Q: What does r²SCAN give for hexagonal SrCu4Al6 (space group P-6m2, #187)?
A: The ε1 at 633 nm is -10 and the imaginary part of the dielectric function at 633 nm is 29.

Task: estimate the r²SCAN result for trigonal PdPtSb2 (space group P-3m1, #164).
Answer: resistivity × MFP, worst axis 12.0 ×10⁻¹⁶ Ω m²

Task: estimate the r²SCAN result for orthorhombic Y3Mg2AgAu2In (space group Amm2, #38).
Answer: compression modulus 77 GPa

Q: What does r2SCAN+rVV10 give for tetragonal AgCmSe2 (space group P-421m, #113)?
A: The calculated band gap in the presence of spin-orbit coupling is 1.37 eV.

Q: What does r²SCAN give for Zr3FeRh2 (space group P4/mmm)?
A: The Im ε_inter at ħω = 0.5 eV is 58, the Im ε_inter at ħω = 0.75 eV is 43, the Im ε_inter at ħω = 1 eV is 30, the Im ε_inter at ħω = 1.25 eV is 25, the Im ε_inter at ħω = 1.5 eV is 21 and the Im ε_inter at ħω = 2 eV is 17.

Q: What does r²SCAN give for tetragonal TaNb4C4 (space group I4/m, #87)?
A: The calculated band gap in the presence of spin-orbit coupling is 0.00 eV.

Q: What does r²SCAN give for monoclinic BaTm6Ge7O24 (space group P21/m, #11)?
A: The electron density-of-states effective mass is 0.44 m₀, the electron effective density of states (Nc) at room temperature is 7.4e+18 per cm³, the energy offset of the second conduction band from the first is 0.05 eV, the hole effective mass is 12 m₀, the hole DOS effective mass is 9.1 m₀ and the Nv at room temperature is 6.9e+20 per cm³.

Q: What does r2SCAN + spin-orbit coupling give for In2HfTeO8 (space group Cmmm)?
A: The spin-orbit-induced spin splitting in the valence band is 0.00 meV, the valence-band linear Rashba/Dresselhaus spin-splitting coefficient is 0.00 eV Å, the energy separation of the spin-split conduction bands is 0.00 meV and the conduction-band spin-splitting coefficient α is 0.00 eV Å.

Q: What does r²SCAN give for CaZn2 (space group Fd-3m)?
A: The density of states at the Fermi energy is 0.51 per eV per atom.

Task: estimate the r²SCAN result for cubic LiMgRhH6 (space group P-43m, #215).
Answer: ⟨V_Bader⟩(Li) 3.7 Å3, ⟨V_Bader⟩(Mg) 5.6 Å3, ⟨V_Bader⟩(Rh) 18.2 Å3 and ⟨V_Bader⟩(H) 7.4 Å3

Task: estimate the HSE06 result for rhombohedral Na3Li3V2F12 (space group R-3c, #167).
Answer: max. abs. magnetic moment per V atom (within atomic spheres) 1.55 Bohr magnetons

Q: What does r²SCAN give for orthorhombic Sc4HfP5 (space group Immm, #71)?
A: The average interband dielectric loss factor ε″ over the 800–2500 nm band is 8.2.